DFT-r2SCAN gives Pb_Ir in Sr₄IrO₆ (space group R3̄c) (site fraction 1/4) a substitution energy of 0.15 eV.
DFT-r2SCAN gives a (010)-oriented Ca₆Zn₅Ga surface (space group Cmmm) (7.6-Å-thick slab) a mean distance to the nearest neighbour of 3.087 Å, a distance between the film's outermost nuclei of 5.174 Å and a shortest distance between two atoms of 2.997 Å.
DFT-r2SCAN predicts that Y₄SnSbS₂ (space group P2/m) has a density of 5.352 g/cm³, a mean distance to the nearest neighbour of 2.911 Å, a lattice constant a of 7.207 Å, a lattice constant b of 4.168 Å, a lattice constant c of 7.232 Å and a β of the conventional cell of 109.5 °.
DFT (LDA) predicts that an isolated sheet of InGeTe₃ (space group P3̄1m) (2 monolayers) (remark: doubtful) has a hole mass (harmonic mean over directions) of 0.324 m_e.
DFT-PBEsol predicts that neutral Oᵢ in WB₂ (space group R3̄m) (36-atom simulation cell, B-rich chemical potentials) has a formation energy of 1.19 eV.
PET-OMAD-S (machine-learned potential) gives VMo₃Ru₁₂ (space group Imm2) a bulk modulus of 292 GPa.
DFT-r2SCAN gives Ta₆CN₅ (space group Amm2) a mean distance from C to its 5 nearest neighbours of 2.149 Å.
MS2 predicts that Sn₃Si₃N₈ (space group Pm) has an energy of mixing from Si3N4 and Sn3N4 in the P63/m structure of 127.3 meV/atom.
optB88-vdW predicts that neutral Vac_W (next to 6 Se) in TaWSSe₃ (space group P3m1) (36-atom host supercell) has a density of states within about 0.4 eV of the Fermi level of 0.589 states/eV per atom.
DFT-HSE06 gives a (110)-oriented TiAuAl surface (space group I4mm) (10.4-Å-thick slab) a computed band gap of 0.00 eV.
HISS predicts that the (001) surface of TiPd2 (space group I4/mmm) (12.9 Å film) has a density of states within about 0.2 eV of the Fermi level of 0.634 states/eV per atom.
HSE03 gives NaLiCuF₆ (space group P312) a largest spin moment on one atom of 0.838 μB.
DFT-r2SCAN gives V4CuTe8 (space group F-43m) a formation energy of -0.46 eV per atom.
HSE12s predicts that Re_Ti in anti-CdI2-type Ti₂O (site fraction 1/18) has a density of states within about 0.4 eV of the Fermi level of 0.267 states/eV per atom.
DFT-HSE06 gives TaNbMo₂Co₁₀Al₂ (space group Imm2) a density of states within about 0.4 eV of the Fermi level of 0.497 states/eV per atom and an energy of mixing from TaMoCo5Al and NbMoCo5Al in the Amm2 structure of 0.122 meV/atom.
MACE-MPA-0 (machine-learned potential) gives CoPtSi2 (space group P21) (remark: without LO-TO splitting) a highest zone-center phonon frequency of 341 cm⁻¹.
HLE17 predicts that neutral Vac_S (site 2 of 4) in Cu₄MnSi₂S₇ (space group P1) (28-atom host supercell) has a net spin moment of the cell of 9.998 μB and a largest spin moment on one atom of 4.495 μB.
DFT-PBEsol gives Cl_O in La₅Sn₃O (space group Fmmm) (site fraction 1/4) a substitution energy of 3.24 eV.
rMS-RPBEl gives BaSrPtZn (space group R3m) (remark: doubtful) a mean Fermi velocity of 3.335 10⁵ m/s.
v2-sregTM gives Cu substituting for Ru in RuCoNi2 (space group P-6m2) (25% Cu) a density of states within about 0.4 eV of the Fermi level of 1.198 states/eV per atom, a spin polarisation near the Fermi level of -41.83 %, a net spin moment of the cell of 13.16 μB and a largest spin moment on one atom of 1.852 μB.
DFT-PBEsol predicts that IrB (space group Cmcm) has a computed band gap of 0.00 eV.
DFT-r2SCAN gives neutral Vac_Cd (site 3 of 3) in MgCd₃Se₄ (space group P3m1) (pure-element reservoirs, 32-atom supercell) a formation energy of 4.01 eV.
DFT-r2SCAN gives a (112̄0)-oriented AgBr₃ surface (space group R3̄m) (8.4-Å-thick slab) an ionization potential of 6.59 eV.
DFT-r2SCAN gives a (110)-oriented Sc₂NiGa surface (space group P4/mmm) (4.5-Å-thick slab) a work function of 3.60 eV.
DFT-PBEsol gives the (110) surface of Ru2NiCu (space group P4/mmm) (9.0 Å film) a surface energy of 2.76 J/m².
HLE17 gives Ca₂Cu₃AlGe₄ (space group P4̄m2) a density of states within about 0.4 eV of the Fermi level of 0.308 states/eV per atom.
DFT-r2SCAN predicts that Y_Mg in α-Mg₂C₃ (site fraction 1/16) has a substitution energy of 0.06 eV.
HSE03+SOC gives the (010) surface of TaNbMoP3 (space group Cm) (6.5 Å film) a work function of 4.27 eV.
DFT-HSE06 gives a (010)-oriented Ca₂AlGeAs surface (space group P2₁/m) (4.2-Å-thick slab) a computed smallest direct gap of 0.855 eV.
DFT-r2SCAN predicts that Ca₂Ag₃Au₅P₄ (space group Pm) has a formation energy of -0.36 eV per atom.
DFT-PBEsol predicts that the (10-10) surface of BaPt2CuGa4 (space group R-3m) (3.7 Å film) has a work function of 4.01 eV.
DFT-PBEsol predicts that a (100)-oriented MgLa₂Y surface (space group I4̄m2) (9.9-Å-thick slab) has a work function of 3.00 eV.